Simulation summary

Task: estimate the r²SCAN+rVV10 result for a-Si₀.₅₈B₀.₂₁Ca₀.₂₁OxNy (N/(N+O) = 0.29) (remark: a learned potential made the glass).
Answer: average BEC of B 2.07 e, average BEC of Ca 2.38 e, average BEC of N -2.11 e, average BEC of O -1.80 e and average BEC of Si 3.19 e

Q: What does r²SCAN+rVV10 give for a-Ge₁₃S₂₆Se₅₃Te₈ (remark: a learned potential made the glass)?
A: The harmonic phonon specific heat at 100 K is 0.232 J g⁻¹ K⁻¹, the harmonic phonon specific heat at 150 K is 0.281 J g⁻¹ K⁻¹, the harmonic phonon specific heat at 200 K is 0.307 J g⁻¹ K⁻¹, the harmonic phonon specific heat at 250 K is 0.323 J g⁻¹ K⁻¹, the harmonic phonon specific heat at room temperature is 0.332 J g⁻¹ K⁻¹ and the harmonic phonon specific heat at 400 K is 0.342 J g⁻¹ K⁻¹.